Simulation summary

Compound & Symmetry & Method & Thermal pressure slope ∂Pth/∂T along a at 300 K [MPa/K] & Compressive thermal stress along b per unit temperature rise in a fixed cell at 300 K [MPa/K] & Thermal pressure slope ∂Pth/∂T along c at 300 K [MPa/K] \\
\hline
hexagonal Mo3Ni2O8 & P6_3mc & r²SCAN+U & 3.2 & 3.2 & 2.3 \\
tetragonal Co2InZr2 & P4/mbm & r²SCAN & 3.4 & 3.4 & 3.4 \\
rhombohedral SSe3Zn4 & R3m & r²SCAN & 1.6 & 1.6 & 1.6 \\
theta-tantalum mononitride & P-6m2 & r²SCAN & 4.3 & 4.3 & 4.9 \\
hexagonal CoNb3S6 & P6_322 & r²SCAN & 2.3 & 2.3 & 2.2 \\
rhombohedral BaO2Sr & R-3m & r²SCAN & 3.4 & 3.4 & 3.4 \\
orthorhombic CoGe2Y & Cmcm & r²SCAN & 3.3 & 3.2 & 4.0 \\
BaSiO3 & P212121 & r²SCAN & 2.7 & 2.7 & 1.4 \\
hcp ruthenium metal & - & r²SCAN & 6.0 & 6.0 & 6.7 \\
hexagonal Al5C3N & P6_3/mmc & r²SCAN & 2.4 & 2.4 & 5.1 \\
tetragonal BaNb7O9 & P4/mmm & r²SCAN & 4.0 & 4.0 & 3.8 \\
Li8TaNb7O24 & R3 & r²SCAN & 4.4 & 4.4 & 3.0 \\